First-principles data

HSE12s run on Pd3In in Pm-3m, Cu substituting for In, 12.5% Cu finished: DOS near EF (about ±0.4 eV) = 0.533 states/eV per atom
r2SCAN run on Au4GaSnSb2 in I4/mmm, no. 139, neutral Sb vacancy, 32-atom host supercell, chemical potentials taken from the elemental phases (remark: doubtful) finished: formation energy E_f = 0.97 eV
r²SCAN+SOC run on NbW3Mo2(001) surface in Imma, no. 74, film thickness 9.0 Å (remark: doubtful: it includes the strain energy of another functional's geometry) finished: surface formation energy = 3.17 J m⁻²
HSE06+D3(BJ) run on PbMn2Br6 in C2/m, sheet, 2 layers finished: magnetic moment = 1.11 μ_B/atom
PBEsol run on AgAu2InSb2 in P-4m2, no. 115, neutral Au vacancy, 24-atom host supercell, chemical potentials taken from the elemental phases finished: formation energy E_f = 0.50 eV
HSE06+D3(BJ) run on Ga8Te5S3 in P3m1, no. 156 finished: calculated width of the largest electronic gap close to EF = 0.730 eV, calculated HOMO-LUMO gap = 0.730 eV
r2SCAN run on iridium(0001) surface in P6_3/mmc, no. 194, film thickness 4.4 Å finished: DOS near EF (about ±0.2 eV) = 1.413 states/eV per atom
LDA run on Cs2PbCl2At2 in I4/mmm, neutral H interstitial, 35-atom cell finished: net magnetic moment of the simulation cell (spin only) = 1 Bohr magnetons, max. atomic spin moment ms = 0.661 Bohr magnetons
r²SCAN+SOC run on Hf2AlB6(10-10) surface in P6/mmm, no. 191, film thickness 4.6 Å finished: DOS near EF (about ±0.2 eV) = 0.397 states/eV per atom
HSE06 run on triiron silicide in Fm-3m, no. 225, substitutional Rh impurity at the Fe site (next to 8 Fe), substituted fraction x = 1/24 finished: DOS near EF (about ±0.4 eV) = 0.361 states/eV per atom, spin polarisation near the Fermi level = -42.53 %, net magnetic moment of the simulation cell (spin only) = 62.7 Bohr magnetons, max. atomic spin moment ms = 3.149 Bohr magnetons
PBEsol run on RhAg2F8(100) surface in C2/m, no. 12, film thickness 4.8 Å finished: magnetic moment = 0.18 μ_B/atom
HISS run on Co4Zn in I4/m, (110) surface, 11.8 Å film (remark: doubtful: the cells may be in different spin or electronic states, so their differences needn't come from the stated change) finished: magnetic moment = 1.47 μ_B/atom
evGW@r²SCAN run on silver aluminium sulfide in P3m1, no. 156, substitutional Bi impurity at the Ag site, substituted fraction x = 1/9 finished: calculated HOMO-LUMO gap = 0.895 eV
HSE06 run on Nb3WMo2(100) surface in Cmmm, no. 65, film thickness 6.8 Å finished: DOS near EF (about ±0.2 eV) = 0.872 states/eV per atom
HSE06 run on Pb4GeTe5 in C2/m, no. 12, neutral Te vacancy (site 2 of 3), 30-atom host supercell finished: calculated width of the largest electronic gap close to EF = 0.488 eV, calculated HOMO-LUMO gap = 0.488 eV
optB88-vdW run on InGa4N5 in Cm, no. 8, substitutional Al impurity at the Ga site (site 3 of 4), substituted fraction x = 1/12 (remark: doubtful: it includes the strain energy of another functional's geometry) finished: energy of substitution = -2.13 eV
r2SCAN run on InAl5As6 in C2, no. 5, neutral In vacancy, 48-atom host supercell, chemical potentials taken from the elemental phases finished: formation energy E_f = 4.02 eV
PBEsol run on ZrPt5Sb in P4/mmm finished: DOS near EF (about ±0.4 eV) = 0.445 states/eV per atom
HSE06 run on MnMoP2(11-20) surface in P6_3/mmc, no. 194, film thickness 6.4 Å finished: calculated bandgap = 0.00 eV
HSE06 run on ScAgZnAl(110) surface in F-43m, no. 216, film thickness 9.1 Å finished: DOS near EF (about ±0.2 eV) = 0.331 states/eV per atom
r2SCAN run on ilmenite-type zinc metastannate in R-3, no. 148, substitutional Be impurity at the Sn site, substituted fraction x = 1/8 finished: net magnetic moment of the simulation cell (spin only) = 2 Bohr magnetons, max. atomic spin moment ms = 0.325 Bohr magnetons
BEEF-vdW run on WC-type niobium mononitride, substitutional As impurity at the Nb site, substituted fraction x = 1/18 finished: energy of substitution = 4.81 eV
MACE-MPA-0 (machine-learned potential) run on CaAlSi in I4_1md, no. 109 finished: formation enthalpy = -0.38 eV atom⁻¹
HSE03 run on Rh2Pt3(101) surface in I4/mmm, no. 139, film thickness 8.1 Å finished: DOS near EF (about ±0.2 eV) = 1.240 states/eV per atom
r2SCAN run on TlI3 in Pnma, (010) surface, 12.4 Å film finished: electron affinity (EA) = 4.45 eV
r2SCAN run on Tl2PdHg2Cl8 in C2/m, no. 12, substitutional Ca impurity at the Tl site, substituted fraction x = 1/4 (remark: doubtful) finished: max. atomic spin moment ms = 0.469 Bohr magnetons
HSE06+D3 run on W2MoS4Te2 in Cm, no. 8, isolated sheet, 1-layer (remark: doubtful) finished: electron affinity (EA) = 3.05 eV
r2SCAN run on Y3AsTe2 in P-3m1, no. 164, substitutional La impurity at the Y site (next to 3 As and 3 Te), substituted fraction x = 1/12 finished: energy of substitution = -0.25 eV
HSE06 run on Sr3WO6 in R-3, Mo substituting for W (site 1 of 2), 1 in 4 (remark: doubtful: it includes the strain energy of another functional's geometry) finished: energy of substitution = 1.18 eV
WC run on MgPdAu6(110) surface in Fmmm, no. 69, film thickness 11.7 Å finished: DOS near EF (about ±0.2 eV) = 0.348 states/eV per atom
HSE06 run on Ba2SrMg in P4/mmm finished: DOS near EF (about ±0.4 eV) = 1.033 states/eV per atom
r2SCAN run on Sr2ZnO2I2, N substituting for O in a sheet, 1 in 8 finished: electron affinity (EA) = 5.01 eV